DFT results

According to r2SCAN on r2SCAN+rVV10 geometries, an O atom (bonded to C, and to Hf of the surface; accepting an H bond from O) of intact adsorbed hexafluoroacetylacetone (enol) on amorphous HfO2 with 6.7 OH per nm² (coverage 0.84 per nm²) (remark: one small patch, and a learned potential made the glass; at best metastable, as a reacted form is lower; a bond of the surface opens) has a ground-state Bader charge of O of -1.26 e, an atoms-in-molecules (AIM) charge on O with the core vacancy present and its charge counted of -0.74 e and a Bader electrons gained by the adsorbate upon core-hole creation (overestimates the charge transfer) of 0.21.
At the r2SCAN level, Si on Hf's site in HfZrO4 (Pc) (polar orthorhombic phase, Hf and Zr in alternate (001) planes, charge 0, atom: O with 2 Zr at 2.04 to 2.17 Å and 1 Hf at 2.07 Å, 2.4 Å from the defect) shows a ground-state Bader charge of O of -1.30 e and a Δq_Bader(O) relative to the pristine bulk of 0.04 e.
At the r2SCAN level, Sn on In's site next to a vacancy of Ga in InGaZnO4 (P2/m) (Ga and Zn ordered in rows, charge -2, on the In site with 6 O at 2.17 to 2.23 Å) shows a Q_O (Bader, single atom at r = 3.8 Å from the defect centre) of -1.31 e, a Q_Ga (Bader, single atom at r = 4.0 Å from the defect centre) of 1.93 e, a Q_O (Bader, single atom at r = 4.3 Å from the defect centre) of -1.29 e and a mean Bader charge per atom for 2 Zn atoms lying 4.6 Å from the defect center of 1.34 e.
At the r2SCAN on r2SCAN+rVV10 geometries level, an O atom (in C13H17HfO4; bonded to 2 O) of the adsorbed product of the step O-Hf(MeCp)2(OMe)* + O3 → O-Hf(MeCp)(OMe)(MeCpO3)* (earlier: Hf(MeCp)2Me(OMe) binds at O-H and loses Me as CH4) on α-cristobalite SiO2 (101) with silanol number αOH = 4.9 nm⁻² (single silanols) (θ = 0.61 nm⁻²) (remark: the product may have lower forms) shows a ground-state Bader charge of O of -0.07 e.
At the r2SCAN on r2SCAN+rVV10 geometries level, an O atom (bonded to H and C) of intact adsorbed acetylacetone (enol) on clean Si(100)-p(2×2) with buckled dimers (θ = 0.85 nm⁻²) (remark: at best metastable, as a reacted form is lower) shows a ground-state Bader charge of O of -1.15 e, an atoms-in-molecules (AIM) charge on O with the core vacancy present and its charge counted of -0.72 e and a Bader electrons gained by the adsorbate upon core-hole creation (overestimates the charge transfer) of 0.28.
At the r2SCAN level, a substitutional Sb impurity at the Si site (Sb_{Si}) in Si2N2O (disilicon dinitride oxide) (Cmc21) (in the q = +1 charge state) shows a Q_O (Bader, single atom at r = 3.3 Å from the defect centre) of -1.64 e and a Q_N (Bader, single atom at r = 3.5 Å from the defect centre) of -2.31 e.
At the r2SCAN level, a substitutional As impurity at the Ga site (As_{Ga}) in β-gallium sesquioxide (C2/m) (+2 charge state, on the gallium site with 4 oxygen neighbors between 1.84 and 1.87 Å) shows a mean Bader charge per atom for 4 O atoms lying 1.7 Å from the defect center of -1.21 e, a mean Bader charge per atom for 2 Ga atoms lying 3.1 Å from the defect center of 1.92 e, a mean Bader charge per atom for 3 O atoms lying 3.3 Å from the defect center of -1.29 e, a Q_Ga (Bader, single atom at r = 3.3 Å from the defect centre) of 2.00 e, a mean Bader charge per atom for 2 Ga atoms lying 3.4 Å from the defect center of 2.00 e and a mean Bader charge per atom for 3 O atoms lying 3.4 Å from the defect center of -1.29 e.
At the r2SCAN on r2SCAN+rVV10 geometries level, an O atom (in CH3O3S; bonded to S; accepting an H bond from O; one of 2 alike) of reacted MeSO3H (split into CH3O3S (on Al) and H (on O)) on a-Al2O3 with OH coverage of 7.2 nm⁻² (θ = 0.90 nm⁻²) (remark: one small patch, and a learned potential made the glass; the surface is metastable, as it has a lower form; other products may be lower) shows a ground-state Bader charge of O of -1.35 e, an atoms-in-molecules (AIM) charge on O with the core vacancy present and its charge counted of -0.75 e, a Bader electrons gained by the adsorbate upon core-hole creation (overestimates the charge transfer) of 0.10 and an initial-state O 1s CLS range over like atoms (max − min) of 0.19 eV.
According to r2SCAN, an O self-interstitial (O_{i}) in baddeleyite (zirconium(IV) oxide) (charge +2, atom: O with 2 O at 1.47 to 1.49 Å and 2 Zr at 2.29 to 2.60 Å, part of the defect) has a ground-state Bader charge of O of -0.16 e.
At the r2SCAN level, Ge on In's site next to N on O's site in bixbyite In2O3 (Ia-3) (charge 0, on the In site with 6 O at 2.18 Å) shows a Q_O (Bader, single atom at r = 4.9 Å from the defect centre) of -1.29 e.
At the r2SCAN on r2SCAN+rVV10 geometries level, an O atom (in O2; bonded to O, and to As and Ga of the surface) of reacted O3 (split into O2 (on As and Ga) and O (on Ga)) on clean GaAs(110) (θ = 0.74 nm⁻²) (remark: other products may be lower) shows a ground-state Bader charge of O of -0.65 e.
According to r2SCAN on r2SCAN+rVV10 geometries, an O atom (bonded to O and 3 Mg of the surface) of reacted atomic O (turned into HO2 (with OH from the slab, on Mg)) on hydroxylated MgO(111), with 13.1 bridging OH per nm² (coverage 1.09 per nm²) (remark: other products may be lower) has a ground-state Bader charge of O of -0.82 e.